Computed values

Calculations on interstitial Ni in alpha-Al2O3 (R-3c) (charge +1, spin 1/2, about Ci symmetry, nucleus: Ni with 6 O at 2.01 to 2.13 Å and 2 Al at 2.18 Å, part of the defect and with the most spin) with DD-PBE0 on HSE06 geometries yield a spin-up minus spin-down electron count in the atom's Voronoi cell of 0.919 electrons.
Calculations on a (001) slab in vacuum with 6 cation layers cleaved from bulk α-PbO2-type TiO2 (space group Pbcn) (Miller indices referred to a 4.5 × 5.5 × 4.9 Å cell, 2×1 surface cell, 2 HF adsorbed per 50 Å² cell on each surface) with r2SCAN+rVV10 (remark: not checked against measurements) yield a cation layer 1–2 spacing (surface layer = 1, avg. of both sides) of 2.448 Å, a cation layer 2–3 spacing (surface layer = 1, avg. of both sides) of 2.464 Å and a cation layer 3–4 spacing (surface layer = 1, avg. of both sides) of 2.426 Å.
Calculations on Si3Ge (P-4m2) doped with selenium to 7.5×10²⁰ cm⁻³ (2.08% of the silicon sites) (ordered alloy host, neutral periodic dopants, site surrounded by 2 Si and 2 Ge, undoped r2SCAN lattice kept, Wyckoff site symmetry mm2) with r2SCAN (remark: not checked against measurements; another form is close in energy, and other methods may prefer it) yield a ⟨dNN⟩ around Se of 2.575 Å, a minimum nearest-neighbour distance of Se of 2.520 Å, a largest distance from Se to a nearest neighbor of 2.631 Å, an off-site displacement of the selenium atom of 0.02 Å, a mean NN distance dNN of the replaced atom (undoped host) of 2.379 Å and a mean linear eigenstrain of the cell of 0.142 %.
With HSE06 ΔSCF on r2SCAN+rVV10 geometries, we obtain for a surface O atom (bonded to 3 Zr, and to Si of the adsorbate; 0.8 Å below the adsorbate-free surface's top heavy atom) beside intact adsorbed Si(nPr)(OMe)3 on hydroxylated m-ZrO2(-111) at a bridging OH coverage of 4.5 nm⁻² (coverage 0.75 × 10¹⁴ cm⁻²) (remark: its lab check passed, but had no case like this; a bond of the surface opens) an EB(O 1s) (adsorbate-free surface E_vac = 0, calibrated to one experimental line) of 535.63 eV and an O 1s chemical shift referenced to the substrate's own O 1s line of 1.00 eV.
Calculations on scission of surface-bound Hf(CH2)(CH3) into surface-bound Hf(CH3) and CH2 on the Hf/N termination of HfN(100) with harmonic transition-state theory on optB88-vdW//rev-vdW-DF2 (remark: the same calculation in rev-vdW-DF2 missed its lab check on barriers) yield a log10 k_fwd (s⁻¹) at 200 °C of -4.6, a log10 k_fwd (s⁻¹) at 300 °C of -1.7, a log10 k_fwd (s⁻¹) at 400 °C of 0.4 and a log10 of the reverse rate constant in s⁻¹ at 300 °C, per site at unit coverages of 12.0.
With RPBE//rev-vdW-DF2, we obtain for the reaction AlH3(N(CH3)3)* → AlH3* + N(CH3)3* on Al/Sc-terminated Al3Sc(111) precovered with 2.5 acac per nm² (2.03 nm² cell, acac: acetylacetonate) (remark: the barrier may be too high, as the path starts above the reactants' lowest state; the clean surface's cell may differ in width) a difference in gas-referenced transition-state energy between the covered and clean surfaces (covered − clean) of 1.28 eV.
Calculations on O diffusion along the coincidence interface of Mo(110) with two sheets of graphene (cell matching 16:22, misorientation 6.2°, strain on graphene -0.1%/-2.6%) with rev-vdW-DF2 (remark: the same calculation in r2SCAN missed its lab check; an idealized interface; the path in the bulk is nearly flat, and its top is unsure) yield an activation energy in the easiest direction minus the bulk value of 1.65 eV and a ΔQ + E_seg for the direction of lowest activation energy, with ΔQ = Qgb − Q_bulk of -1.27 eV.
Calculations on the Ge_Y-Hf_Y complex in bixbyite Y2O3 (net charge -1, electron spin 1/2, host Y sites with 6 bonds to O averaging 2.28 Å and 6 averaging 2.28 Å, symmetry close to C1) with DD-PBE0 on HSE06 geometries yield a total spin population on the Ge atoms of 0.55 electrons, a total spin population on the Hf atoms of 0.00 electrons, a total spin population on the O atoms of 0.29 electrons and a total spin population on the Y atoms of 0.17 electrons.
With r2SCAN+rVV10, we obtain for the band of the C-H stretch of CH3 bonded to N (the lower in wavenumber of 2 such; 2 modes per cell) at the reacting site after the step Ge-H* + SiMe3(NMe2) → Ge-NMe2* + SiHMe3 on H-passivated Ge(100)-2×1 surface made up of H–Ge–Ge–H dimers (cell area 1.3 nm²) (remark: not checked against measurements; the product may have lower forms) an IR band intensity per simulation cell (electric field along the surface normal) of 11 km/mol.
With r2SCAN+rVV10, we obtain for Mg_BV_N centre in freestanding single-layer hexagonal BN (remark: depends on the cell's size; not checked against measurements) a binding energy (positive = bound) for neutral defects of 5.59 eV.
With r2SCAN, we obtain for SiO2 (P41212) (α-cristobalite type, uniaxial-stress tension in the [001] direction, remaining stresses relaxed) (remark: past the first instability in r2SCAN) a transverse strain perpendicular to the loading direction and to [100] at 45% tensile strain of -6.2 %, a transverse strain perpendicular to the loading direction and to [100] at 47.5% tensile strain of -6.5 %, a transverse strain perpendicular to the loading direction and to [100] at 50% tensile strain of -6.8 % and a transverse strain perpendicular to the loading direction and to [100] at 51.2% tensile strain of -6.9 %.
Calculations on solid Cr(C12H13)2 (C12H13 has SMILES Cc1cc2c(C)ccc(C)[c-]2c1) (molecular crystal, space group P21/c, 6 formula units per primitive cell) with PBE0-D4//rev-vdW-DF2 (remark: the same calculation in rev-vdW-DF2 missed its lab check on differences between like compounds) yield a static-lattice sublimation energy of 114.7 kJ/mol, a ΔH_sub(298 K) estimated as ΔE_static − 2RT of 109.8 kJ/mol and a change in D4 dispersion energy on sublimation (static, gas minus crystal) of 126.7 kJ/mol.
Calculations on a single tungsten adatom on Mo(110) whose surface layer is a quarter Ge with transition-state theory on PBEsol with r2SCAN+rVV10's prefactor (remark: not checked against measurements; the added element's arrangement is assumed; the prefactor is assumed, and may be tenfold off) yield an adatom-surface atom exchange rate per path at 25 °C of 950000 s⁻¹, an adatom-surface atom exchange rate per path at 100 °C of 1.8e+07 s⁻¹, an adatom-surface atom exchange rate per path at 250 °C of 5e+08 s⁻¹ and an adatom-surface atom exchange rate per path at 400 °C of 3.2e+09 s⁻¹.
With r2SCAN+rVV10, we obtain for the reaction S(g) → S(surface) on clean Ir(100) surface after uptake of 13.6 S atoms/nm² (1.18 nm² surface cell) (remark: this method missed its lab check; a rebuilt layer, which a real surface needn't reach) a mean ΔE_rxn from zero up to this coverage of -4.48 eV.
Calculations on an O atom (bonded to 3 Ga; 3.39 Å from the defect) at interstitial H (charge -1; as a hydroxyl; nearest metals Ga at 2.4 Å, Ga at 2.4 Å, Ga at 2.6 Å, Ga at 2.9 Å and Ga at 3.0 Å) in a-Ga-Zn-O (cation ratio Ga:Zn = 2:1) with r2SCAN (remark: such values missed their lab check; a learned potential made the glass; metals trap two of the electrons; includes a lasting rearrangement of the glass) yield a ¹⁷O quadrupole coupling constant (C_Q) of 4.82 MHz and an asymmetry parameter of the nuclear quadrupole interaction of 0.58.
Calculations on the W_Hf defect in HfO2 (Pca21) (charge +1, spin 1/2, about C1 symmetry, nucleus: Hf with 7 O at 2.02 to 2.24 Å, 3.39 Å from the atom with the most spin) with HSE06 (remark: hardly checked against measurements for such a metal; the electron may be partly the host's own; the isotropic part lacks core polarization) yield a smallest-magnitude principal value of the ¹⁷⁷Hf hyperfine tensor of 12.1 MHz, a ¹⁷⁷Hf principal hyperfine coupling constant (middle by magnitude) of 12.6 MHz and a ¹⁷⁷Hf principal hyperfine coupling constant (largest in magnitude) of 14.2 MHz.
Calculations on 2H-MoSe2 (space group P63/mmc) doped with 2.0×10²¹ cm⁻³ chlorine occupying 6.25% of the selenium sites (bulk van der Waals crystal, ordered neutral dopants, lattice fixed at undoped-host r2SCAN+rVV10 values, 3m site, without spin-orbit coupling) with LAK on r2SCAN+rVV10 geometries (remark: not checked against measurements; another form is close in energy, and other methods may prefer it; its carriers are neither clearly free nor bound) yield a height of the conduction valley at 0.25 of the K-to-H distance above the conduction band minimum in the pristine host of 0.172 eV, a depth of the valence valley at K below the valence band edge in the undoped host of 0.315 eV and a change on doping of the energy by which the K valence valley sits below EV of -0.034 eV.
With PBEsol, we obtain for the band of the rock of CH3 bonded to Si (the 3rd highest in wavenumber of 3 such; one mode per cell) at the reacting site after the step SiMe3(NMe2) → SiMe3* + NMe2* on pristine Si(100) in the p(2×2) asymmetric-dimer structure (cell area 1.2 nm²) (remark: not checked against measurements; the product may have lower forms) an IR band intensity per simulation cell (electric field along the surface normal) of 0.0 km/mol.
Calculations on the product complex of the gas-phase protolysis Sc(Me-amd)Cp2 + HI → Sc(Me-amd)CpI + CpH (singlet; Me-amd: N,N'-dimethylacetamidinate) with ωB97X-D3(BJ) yield a relative entropy at 298 K and 1 bar (vs. separated reactants) of -151.3 J/(mol K) and an overall charge on the first reactant's atoms by Hirshfeld (stockholder) partitioning of 0.24 e.
Calculations on an O atom (neighbours Ga at 1.84 Å (which has 4 O), Ga at 2.03 Å (5 O), Ga at 2.16 Å (5 O), In at 2.25 Å (6 O)) in a-InGaZnO (In:Ga:Zn = 2:3:1) (defect-free, melt-quenched sample 1, broadened by 1 eV, energy scale aligned to the experimental peak of ZnO) with r2SCAN with half a core hole (remark: not checked against measurements; a learned potential made the glass) yield a peak absorption cross section at the oxygen K edge (1st peak out of 3) of 1.48 Mb, an O K-edge absorption cross section at the 2nd of 3 peaks of 1.05 Mb and a peak absorption cross section σ_peak at the oxygen K edge (3rd peak out of 3) of 0.88 Mb.
With r2SCAN, we obtain for a Ga atom (bonded to 4 O; 3.83 Å from the defect) at an O vacancy holding two H (charge 0; as two H on metals; the missing O was bonded to 3 Ga and 1 Zn; nearest metals Ga at 1.7 Å, Ga at 2.0 Å, Ga at 2.4 Å, Zn at 2.7 Å and Ga at 3.5 Å) in amorphous In-Ga-Zn oxide (In:Ga:Zn = 1:4:1) (remark: not checked against measurements; a learned potential made the glass; with the core hole its sign may differ) an initial-state Ga 1s core-level binding energy shift relative to the Ga average in the defect-free film of -0.40 eV and a change in the atom's initial-state Ga 1s binding energy on introducing the defect of 0.12 eV.
With r2SCAN on HSE06 geometries, we obtain for the P_Si-Y_Hf complex in hafnon (HfSiO4) (charge +1, spin 1/2, about Cs symmetry, nucleus: O with 1 Si at 1.60 Å and 2 Hf at 2.13 to 2.29 Å, 2.67 Å from the atom with the most spin, mean of 2 alike) (remark: the sign means little, as η is near 1) an oxygen-17 quadrupole coupling constant (QCC) of 1.87 MHz.
Calculations on Y,H-codoped monoclinic HfO2 (P21/c) with Y on 6.25% of cation sites and H on 3.12% of anion sites (zero external stress, random alloy modelled by one Hf30Y2O62H2 SQS) with r2SCAN+rVV10 yield an average Z*_Born(Y) of 3.83 e, an average Z*_Born(Hf) of 5.10 e, an average Z*_Born(O) of -2.56 e and an average Z*_Born(H) of -0.89 e.
Calculations on the B_Si-C_Si complex in 4H-SiC (ground-state configuration in each charge state) with r2SCAN (remark: not checked against measurements) yield a minimum principal component of the elastic dipole tensor for q = 0 (positive = expansive) of -23.0 eV, a second-largest principal component of the elastic dipole tensor for charge state 0 (positive if the defect expands the lattice) of -21.6 eV and a P1 in the 0 charge state (elastic dipole principal values ordered P1 ≥ P2 ≥ P3, positive for dilatation of the crystal) of -11.7 eV.